Simulation summary

According to r2SCAN meta-GGA, CuAlW2O8 (space group P2/c) has a r2SCAN band gap before spin-orbit correction of 0.89 eV.
According to r2SCAN meta-GGA, Mg12PtIn3 (space group P4/mmm) has a C_abs/V of a small sphere in water (400–700 nm) of 9.5 μm²/μm³ and a C_abs/V of a small sphere in water (700–1350 nm) of 1.8 μm²/μm³.